At the r²SCAN+rVV10 level, a-In22.1Al9.1Sn5.5Zn2.8O60.6 (remark: a learned potential made the glass) shows a density of 6.115 g/cm3, an elastic modulus of 116.563 GPa, a mean cation coordination number of 5.375, an average nearest-neighbor bond length of 2.069 Å and an energy of formation ΔEf of -2.085 eV atom⁻¹.

At the r²SCAN+rVV10 level, a-Nb22.4La6.1Si2.1O69.4 (remark: a learned potential made the glass; this method failed its lab check; its conductivities tend to be low) shows a thermal conductivity at 100 K from Allen-Feldman theory of 0.392 W/m·K, a thermal conductivity at 150 K from Allen-Feldman theory of 0.524 W/m·K, a thermal conductivity at 200 K from Allen-Feldman theory of 0.616 W/m·K, a thermal conductivity at 250 K from Allen-Feldman theory of 0.683 W/m·K, a thermal conductivity at 400 K from Allen-Feldman theory of 0.796 W/m·K and a thermal conductivity at 500 K from Allen-Feldman theory of 0.833 W/m·K.

At the r²SCAN+rVV10 level, a-Al19.6Hf12Si6O56.1N6.2 (remark: a learned potential made the glass) shows an ion-clamped dielectric constant of 3.50 and a zero-frequency dielectric constant of 12.0.

According to r²SCAN+rVV10, amorphous AlPO4 (remark: a learned potential made the glass; this method failed its lab check; its conductivities tend to be low) has a thermal conductivity at 100 K from Allen-Feldman theory of 0.422 W/m·K, a thermal conductivity at 150 K from Allen-Feldman theory of 0.574 W/m·K, a thermal conductivity at 200 K from Allen-Feldman theory of 0.681 W/m·K, a thermal conductivity at 250 K from Allen-Feldman theory of 0.759 W/m·K, a thermal conductivity at 400 K from Allen-Feldman theory of 0.898 W/m·K and a thermal conductivity at 500 K from Allen-Feldman theory of 0.949 W/m·K.

According to r²SCAN+rVV10, a-Si0.079C0.921:H (37 at.% H, ρ = 2.459 g/cm³) (remark: a learned potential made the glass; the glass is under strong stress) has a specific heat capacity in the harmonic approximation at 100 K of 0.138 J/(g K), a specific heat capacity in the harmonic approximation at 150 K of 0.293 J/(g K), a specific heat capacity in the harmonic approximation at 200 K of 0.466 J/(g K), a specific heat capacity in the harmonic approximation at 250 K of 0.649 J/(g K), a specific heat capacity in the harmonic approximation at room temperature of 0.832 J/(g K) and a specific heat capacity in the harmonic approximation at 400 K of 1.17 J/(g K).

At the r²SCAN+rVV10 level, amorphous Si51B27Ca22 oxide (remark: a learned potential made the glass) shows an ion-clamped dielectric constant of 2.41 and a zero-frequency dielectric constant of 5.82.

At the r²SCAN+rVV10 level, a-B22.9Mg13.4Si6.9O47.1N9.7 (remark: a learned potential made the glass) shows a density of 2.388 g/cm3, an elastic modulus of 70.325 GPa, a mean cation coordination number of 3.765, an average nearest-neighbor bond length of 1.702 Å and an energy of formation ΔEf of -2.410 eV atom⁻¹.

According to DFT (r2SCAN), a-Hf22.3Si8.5Al3O66.2 (remark: a learned potential made the glass) has a zero-frequency dielectric constant of 14.079.